Computed values

Ni3PtSi4Ti4 [Pm, No. 6] | r2SCAN | ⟨d_NN⟩ (Pt site, 12-fold coordination) 2.690 angstrom
Co3PtRu2Ta2 [C2/m, No. 12] | PBEsol | ⟨d_NN⟩ (Pt site, 12-fold coordination) 2.656 angstrom
Fe2CoPt [P2/m] | PBE | ⟨d_NN⟩ (Pt site, 12-fold coordination) 2.627 angstrom